Computed values

TiV$_2$C$_2$ in R$\bar{3}$m by r2SCAN+rVV10+SOC → density of states within about 0.2 eV of the Fermi level 0.328 states/eV per atom
Si$_7$C in Amm2, -3% biaxial strain in the (010) plane by r²SCAN → density of states within about 0.2 eV of the Fermi level 0.098 states/eV per atom, energy relative to the unstrained cell 21.72 meV/atom, mean in-plane stress, positive in tension -6.479 GPa
ordered PtCd$_{0.5}$Zn$_{0.5}$ in P4/mmm by PBEsol+SOC → density of states within about 0.2 eV of the Fermi level 0.236 states/eV per atom, mean Fermi velocity 10.23 10⁵ m/s
YRuCu in Imma, +2% biaxial strain in the (001) plane, other dimensions held by r²SCAN → density of states within about 0.2 eV of the Fermi level 0.634 states/eV per atom, energy relative to the unstrained cell 12.89 meV/atom, mean in-plane stress, positive in tension 5.742 GPa